Calculated properties

At the rMS-RPBEl level, a neutral H interstitial in Ta3Ti2VC6 in P-1 (24-atom cell) shows a density of states within about 0.4 eV of the Fermi level of 0.307 states/eV per atom.

At the r²SCAN level, Pd$_{4}$Cu$_{3}$InSn in No. 8 shows a density of 10.49 g/cm³, a mean distance to the nearest neighbour of 2.647 Å, a lattice constant a of 8.251 Å, a lattice constant b of 4.068 Å, a lattice constant c of 8.211 Å and a β of the conventional cell of 102.5 °.